{"formula": "junction of face-centered cubic gold (111) and hexagonal close-packed ruthenium (0001)", "case": "layers listed bottom to top, 13:16 commensurate supercell, up to 1.4% strain, close-packed directions misaligned by 14° between successive crystals", "xc": "RPBE", "remark": "the same calculation in r2SCAN missed its lab check; an idealized interface", "work of adhesion of Ru on Au [J m⁻²]": 2.00}
{"formula": "fcc Cu(111) / 4 atomic planes of CsCl-type RuAl(110) / fcc Cu(111) junction", "case": "bottom to top, 18:8:18 surface-cell matching, strain up to 1.6%, close-packed rows parallel, leads aligned", "xc": "GGA-PBEsol", "remark": "the same calculation in r2SCAN missed its lab check; an idealized interface", "adhesion energy per unit area at the upper Cu/RuAl interface [J m⁻²]": 3.33}
{"formula": "Mo(110)/TiN(001)/Mo(110) stack (bcc Mo, 4 atomic planes of rocksalt TiN)", "case": "written from the bottom layer up, lattice-matched with 7:5:7 surface cells, strains up to 2.6%, close-packed rows misoriented by 9° at the lower interface and 9° at the upper", "xc": "RPBE", "remark": "the same calculation in r2SCAN missed its lab check; an idealized interface", "adhesion energy per unit area at the upper Mo/TiN interface [J m⁻²]": 2.12}
{"formula": "the N-terminated rock-salt TaN(111) / fcc Rh(111) junction", "case": "listed from the bottom up, matched at 3:4 surface cells, strained by up to 0.1%, each crystal's close-packed rows turned from the last one's by 30°", "xc": "RPBE", "remark": "the same calculation in r2SCAN missed its lab check; an idealized interface; a lower structure may exist", "interfacial work of adhesion between the TaN underlayer and the Rh overlayer [J m⁻²]": 0.66}
{"formula": "CsCl-type NiAl(110) / 4 atomic planes of bcc Mo(110) / CsCl-type NiAl(110) junction", "case": "written from the bottom layer up, lattice-matched with 4:6:4 surface cells, strains up to 2.5%, close-packed rows misoriented by 16° at the lower interface and 16° at the upper", "xc": "RPBE", "remark": "the same calculation in r2SCAN missed its lab check; an idealized interface", "adhesion work at the Mo/top NiAl interface [J m⁻²]": 3.15}
{"formula": "junction of (001)-oriented rock-salt ZrN with (111)-oriented face-centered cubic copper", "case": "listed bottom to top, 8:15 surface-cell match, strain ≤ 1.3%, close-packed rows parallel", "xc": "r²SCAN", "remark": "this method missed its lab check; an idealized interface", "interfacial work of adhesion between the ZrN underlayer and the Cu overlayer [J m⁻²]": 1.60}
{"formula": "coincidence interface of Mo(110) with O-terminated α-quartz SiO2(0001)", "case": "17:6 lattice match, 4.7° rotation, strains of -0.9% and -4.3% in SiO2", "xc": "RPBE", "remark": "the same calculation in r2SCAN missed its lab check; an idealized interface; the partner is strained, as a thick film wouldn't be; the partner has distorted; the bare oxygen-rich face may have a lower form", "adhesion work [J m⁻²]": 4.91, "W_sep (each side retains its interfacial atoms) [J m⁻²]": 4.94}
{"formula": "coincidence interface of Al-terminated θ-CuAl2(001) with Ti(0001)", "case": "near-coincidence match 3:15, rotated through 15°, Ti layer strained in plane by 0.1% and -3.6%", "xc": "r2SCAN+rVV10", "remark": "the same calculation in r2SCAN missed its lab check; an idealized interface; the partner is strained, as a thick film wouldn't be; the partner has distorted; the interface was relaxed in a higher electronic state", "adhesion work [J m⁻²]": 3.64}
{"formula": "hcp Ru(0001) / 7 atomic planes of bcc Ta(110) / hcp Ru(0001) junction", "case": "written from the bottom layer up, lattice-matched with 11:9:11 surface cells, strains up to 0.1%, close-packed rows misoriented by 5° at the lower interface and 5° at the upper", "xc": "GGA-PBEsol", "remark": "the same calculation in r2SCAN missed its lab check; an idealized interface", "work of adhesion between the tantalum and the upper ruthenium [J m⁻²]": 5.50}
{"formula": "hcp Ru(0001) / Ti-terminated C49 TiSi2(010) junction", "case": "layers listed bottom to top, 12:6 commensurate supercell, up to 1.8% strain, close-packed directions misaligned by 14° between successive crystals", "xc": "RPBE", "remark": "the same calculation in r2SCAN missed its lab check; an idealized interface", "work of adhesion between bottom Ru and top TiSi2 [J m⁻²]": 3.35}
{"formula": "hcp Ru(0001) / 2 atomic planes of bcc Mo(110) / hcp Ru(0001) junction", "case": "written from the bottom layer up, lattice-matched with 15:14:15 surface cells, strains up to 1.8%, close-packed rows misoriented by 11° at the lower interface and 11° at the upper", "xc": "r²SCAN", "remark": "this method missed its lab check; an idealized interface", "work of adhesion between the molybdenum and the upper ruthenium [J m⁻²]": 4.95}
{"formula": "bcc W(110) / one sheet of 2H-MoS2 / bcc W(110) junction", "case": "bottom first, surface-cell ratio 6:5:6, strained no more than 1.2%, each crystal rotated 19° then 19° from the previous one measured between close-packed rows, zigzag rows of the sheet", "xc": "vdW-DF-cx", "remark": "the same calculation in r2SCAN missed its lab check; an idealized interface", "work of adhesion (between the 2H-MoS2 and the upper W) [J/m²]": 1.96}
{"formula": "fcc Ir(111) / 1 atomic plane of bcc Mo(110) / fcc Ir(111) junction", "case": "bottom/middle/top, surface cell ratio 15:14:15, ε_max = 1.4%, in-plane rotation of close-packed rows between adjacent crystals 11° (lower interface), 11° (upper interface), twin-related leads", "xc": "RPBE", "remark": "the same calculation in r2SCAN missed its lab check; an idealized interface; a layer is distorted or partly rebuilt", "work of adhesion between the molybdenum and the upper iridium [J m⁻²]": 5.63}
{"formula": "junction of face-centered cubic copper (111) with NiSi(010) in the MnP structure", "case": "layers listed bottom to top, 16:3 commensurate supercell, up to 2.4% strain, close-packed directions misaligned by 9° between successive crystals", "xc": "r²SCAN", "remark": "this method missed its lab check; an idealized interface", "work of adhesion between bottom Cu and top NiSi [J m⁻²]": 2.72}
{"formula": "bcc Mo(110) / Si-terminated fluorite CoSi2(111) junction", "case": "layers listed bottom to top, 15:8 commensurate supercell, up to 2.4% strain, close-packed directions misaligned by 5° between successive crystals", "xc": "RPBE", "remark": "the same calculation in r2SCAN missed its lab check; an idealized interface; a layer is distorted or partly rebuilt", "work of adhesion between bottom Mo and top CoSi2 [J m⁻²]": 3.07}
{"formula": "the fcc Cu(111) / I4/mmm Al4Ca(100) junction", "case": "listed from the bottom up, matched at 26:3 surface cells, strained by up to 2%, each crystal's close-packed rows turned from the last one's by 8°", "xc": "GGA-PBEsol", "remark": "the same calculation in r2SCAN missed its lab check; an idealized interface", "work of adhesion between bottom Cu and top Al4Ca [J m⁻²]": 2.37}